DFT results

* orthorhombic InAl2N3 (Cmc2_1): PBEsol mean electron mass 0.25 electron masses
* monoclinic ordered Hf0.5Zr0.5Se2 (C2/m), two-dimensional crystal, 1-layer slab: r2SCAN+D3(BJ) (remark: doubtful) mean electron mass 0.35 electron masses
* orthorhombic ZrGeTe4 (Cmc2_1): GLLB-SC mean electron mass 0.30 electron masses
* BaPbTiSnO6 (Pm): LAK mean electron mass 0.60 electron masses
* monoclinic Cd2SbPS6 (Cm), two-dimensional crystal, 2-layer: PBE+D3(BJ) mean electron mass 0.21 electron masses
* tetragonal Ga2AlPAs2 (I-4m2): PBE mean electron mass 0.09 electron masses
* orthorhombic Tl2Ga2Se2TeS (Fmm2): PBE (remark: doubtful: the gap is so narrow that the bands may be inverted) mean electron mass 0.32 electron masses
* GaS (P63mc), sheet, 2 layers: MS2 mean electron mass 0.52 electron masses